Zn2SnGeAs4 (I-4)
functional: PET-MAD-S 1.6 (machine-learned potential)
bulk modulus: 61 GPa

galena (PbS) (Fm-3m), Mg substituting for Pb, 12.5% Mg
functional: sX-LDA
calculated widest gap near the Fermi level: 0.432 eV
calculated gap between filled and empty levels: 0.432 eV
measured: undoped PbS (Fm-3m): band gap 0.41 eV (bulk)

Mg6Pd2Zn (P-3m1), (11-20) surface, 4.6 Å film
functional: hybrid DFT (HSE06)
remark: doubtful: it includes the strain energy of another functional's geometry
surface energy: 0.79 J/m2

MnRaTeO6 (P312), neutral O monovacancy (V(O)), 27-atom supercell
functional: DFT-PBEsol
remark: doubtful: the cell isn't fully relaxed
net spin moment of the cell: 9 μB
largest spin moment on one atom: 2.449 μB

Al4GaN5 (I-4), (100)-oriented surface, slab thickness = 10.4 Å
functional: DFT (r2SCAN)
electron affinity: 4.83 eV

ScSi (Pnma)
functional: DFT-PBEsol
density of states within about 0.2 eV of the Fermi level: 0.502 states/eV per atom

InAl3As3P (Pm)
functional: MS2
remark: doubtful: it includes the strain energy of another functional's geometry
energy of mixing from InAl3As4 and InAl3P4 in the Pmm2 structure: 3.698 meV/atom

Cu2Ni3 (R-3m), (10-11)-oriented surface, slab thickness = 4.3 Å
functional: optB88-vdW
remark: doubtful: it includes the strain energy of another functional's geometry
surface energy: 2.43 J/m2

Mn4GeS8, (001) film, about 14 Å thick (on the ordered crystal's own axes), with O for the outermost S
functional: DFT-PBEsol
mean distance to the nearest neighbour: 2.099 Å
height between the outermost atoms: 11.19 Å
distance from a replaced site to the nearest atom of the rest of the film: 1.819 Å

Hf3Si2 (P4/mbm), (101)-oriented surface, slab thickness = 6.4 Å
functional: DFT (r2SCAN)
density of states within about 0.2 eV of the Fermi level: 0.806 states/eV per atom

ReCs2FBr5 (I4mm), (100)-oriented surface, slab thickness = 11.2 Å
functional: hybrid DFT (HSE06)
remark: not the ground state
ionization energy: 6.56 eV

A15 V3Si, Cr substituting for vanadium (Cr(V)), doped with 4.17% chromium
functional: mBEEF
remark: doubtful: the cells may differ in a second way, such as a distortion that only some of them made, so their differences needn't come from the stated change
density of states within about 0.4 eV of the Fermi level: 1.164 states/eV per atom

Np (P4/nmm), substitutional Y atom (Y(Np)) (site 2 of 2), 1-in-32 replacement
functional: MACE-MPA-0 (machine-learned potential)
substitution energy: 1.84 eV

AlRh2Mg (Fm-3m), neutral Mg monovacancy (V(Mg)), 32-atom supercell
functional: PBEsol+DMFT
largest lasting moment of a d shell in the paramagnet: 0.049 μB
largest instantaneous moment of a d shell: 1.104 μB

AlCuPt2 (Pmmm), Ag substituting for Cu (Ag(Cu)), 1-in-8 replacement
functional: DFT (r2SCAN)
substitution energy: 0.78 eV

ZrTiO4, (110) film, about 7 Å thick ({100} on the underlying tetragonal axes)
functional: hybrid DFT (HSE06)
electron affinity: 4.33 eV

Al2CoMn2B2 (Cmmm), Fe substituting for Co (Fe(Co)), 1-in-5 replacement
functional: DFT (r2SCAN)
remark: doubtful
density of states within about 0.4 eV of the Fermi level: 0.346 states/eV per atom
spin polarisation near the Fermi level: 30.93 %
net spin moment of the cell: 4.622 μB
largest spin moment on one atom: 0.718 μB

Sc2C (P-3m1), (10-10)-oriented surface, slab thickness = 8.5 Å
functional: DFT (LDA)
density of states within about 0.2 eV of the Fermi level: 1.152 states/eV per atom

Nb3Hf4C7 (C2/m)
functional: SCAN
density of states within about 0.4 eV of the Fermi level: 0.263 states/eV per atom

CoMn2B2 (Cmmm), Ni substituting for Mn (Ni(Mn)), doped with 25% nickel
functional: WC
density of states within about 0.4 eV of the Fermi level: 0.716 states/eV per atom
spin polarisation near the Fermi level: -15.52 %
net spin moment of the cell: 8.044 μB
largest spin moment on one atom: 1.911 μB

Ga2Se5 (I4/m)
functional: PET-MAD-S 1.6 (machine-learned potential)
elastic constant C44: 17.69 GPa
Poisson's ratio (Hill average): 0.162
longitudinal speed of sound in a polycrystal: 3.267 km/s
transverse speed of sound in a polycrystal: 2.075 km/s
elastic Debye temperature: 231.6 K

Sc2Mn2Fe3CoC2 (Fmmm)
functional: PBEsol+DMFT
calculated band gap: 0.00 eV

Sr2In2Al (C2/m), neutral H interstitial, 30-atom cell, from the pure elements
functional: hybrid DFT (HSE06)
remark: doubtful: it includes the strain energy of another functional's geometry
formation energy: -0.16 eV

CsCu4S3 (P4/mmm), neutral O interstitial, 32-atom cell
functional: DFT (LDA)
density of states within about 0.4 eV of the Fermi level: 0.477 states/eV per atom